Calculated properties

We ran AM05 on Al3PAs2 in P3m1 (-1% uniaxial strain along [11-20]) and found that its calculated energy gap is 1.26 eV. When Ga₄P₃N in Cm (biaxial ε_∥ = -1.2%, (010) plane) is calculated with DFT-PBE, the lattice parameter a is 13.66 Å, the cell length b is 3.761 Å, the lattice parameter c is 6.364 Å, the D_calc is 4.426 g/cc, the average nearest-neighbor distance is 2.177 Å and the min. Ga–1NN distance is 2.024 Å. We ran DFT-PBE on Ti₂SnO₆ in C222 (remark: doubtful: it includes the strain energy of another functional's geometry) and found that its formation enthalpy is -2.39 eV/atom. When ordered Hf₀.₅Ti₀.₅O₂ in P-4m2 is calculated with DFT (LDA), the volume per atom is 10.0 Å³/atom.